DFT results

With PET-OMAD-S (machine-learned potential), we obtain for Cu2GaAlO4 in #164 an elastic constant C44 of 28.56 GPa, a Poisson's ratio (Hill average) of 0.333, a longitudinal speed of sound in a polycrystal of 6.683 km/s, a transverse speed of sound in a polycrystal of 3.348 km/s and an elastic Debye temperature of 512.0 K.
Calculations on Co5Pd in #164 (P = 15 GPa) with PBEsol+SOC yield a calculated band gap of 0.00 eV.
Calculations on HfPd6Zn in #123 with DFT (PBEsol) (remark: without LO-TO splitting) yield a top optical phonon of 216 cm-1.
With PET-OMat-S (machine-learned potential), we obtain for GdIr2Ga2 in #139 (uniaxial strain ∥ [001]: -2%) (remark: without LO-TO splitting) a top optical phonon of 273 cm-1.
Calculations on Cd4HgS3Te2 in #160 (strained +2.25% in shear between [11-20] and [1-100]) with DFT (PBEsol) yield an energy relative to the unstrained cell of 0.634 meV/atom and a shear stress of 0.358 GPa.
Calculations on Ag2CdGeSe2Te2 in #5 (uniaxial strain ∥ [010]: -0.5%) with BLYP yield an energy relative to the unstrained cell of 0.062 meV/atom and a uniaxial stress, positive in tension of -0.120 GPa.
Calculations on ordered Ge0.5Si0.5O2 in #65 (P = 6 GPa) with DFT (PBEsol) (remark: without LO-TO splitting) yield a top optical phonon of 908 cm-1.
Calculations on KBrF2 in #194 with r2SCAN+D3(BJ) yield a volume of 23.4 Å³/atom.
With DFT-LDA, we obtain for PN2Br5 in #1 (remark: doubtful: it includes the strain energy of another functional's geometry) an energy of formation of -0.45 eV/atom.
Calculations on TiNi2 in #63 with MEAM (force field) (remark: doubtful: it relaxed to a cell whose proportions differ from the given one's by over 8%; without LO-TO splitting) yield a top optical phonon of 302 cm-1.
Calculations on Sc2S2Te in #160 with DFT-LDA yield a volume of 21.5 Å³/atom.
With rev-vdW-DF2, we obtain for In2HfCl2Br4 in C2/m a hole mass (harmonic mean over directions) of 0.636 m_e.